Calculated properties

free pair of neutral silicon and tungsten atoms, lowest electronic state found, relative to the separated-atom limit / scalar-relativistic LDA (remark: not checked against measurements) / two-body interaction energy at 0.6 Å separation: 796.8 eV / two-body interaction energy at 0.7 Å separation: 467.1 eV / two-body interaction energy at 0.8 Å separation: 288.5 eV